Crystal  Symmetry  Theory  Result
HgCdTe2  Pnma  r2SCAN+rVV10  principal component of the electric field gradient at the cadmium site 13.1 ×10²¹ V/m²; quadrupole asymmetry parameter for cadmium 0.32
IrIn3Sn  C2/m, monoclinic  r2SCAN meta-GGA  principal component of the electric field gradient at the tin site 16.2 ×10²¹ V/m²; quadrupole asymmetry parameter for tin 0.18